Simulation summary

We ran r²SCAN on Na3Cd3ReO8 (R-3m) and found that its electron DOS effective mass is 4.2 m_0, its electron effective density of states (Nc) at room temperature is 2.2e+20 cm^-3, its energy separation to the next conduction band is 0.29 eV, its hole effective mass m_h* is 1.2 m_0, its effective hole mass for density of states calculations is 4.0 m_0 and its effective density of states in the valence band at room temperature is 2e+20 cm^-3.
When SnAuLaTe3 (#11) is calculated with r2SCAN+rVV10, the electron DOS effective mass is 0.33 m_0, the electron effective density of states (Nc) at room temperature is 4.7e+18 cm^-3, the energy separation to the next conduction band is 0.16 eV, the hole effective mass m_h* is 0.39 m_0, the effective hole mass for density of states calculations is 0.53 m_0 and the effective density of states in the valence band at room temperature is 9.6e+18 cm^-3.
We ran r2SCAN+rVV10 on C14H10Hg2S2 (#2) and found that its electron DOS effective mass is 1.4 m_0, its electron effective density of states (Nc) at room temperature is 4e+19 cm^-3, its energy separation to the next conduction band is 0.39 eV, its hole effective mass m_h* is 4.6 m_0, its effective hole mass for density of states calculations is 6.7 m_0 and its effective density of states in the valence band at room temperature is 4.3e+20 cm^-3.
We ran r2SCAN+rVV10 on C15H12N2O2 (#4) and found that its electron DOS effective mass is 10 m_0, its electron effective density of states (Nc) at room temperature is 8.5e+20 cm^-3, its energy separation to the next conduction band is 0.00 eV, its hole effective mass m_h* is 13 m_0, its effective hole mass for density of states calculations is 11 m_0 and its effective density of states in the valence band at room temperature is 9.4e+20 cm^-3.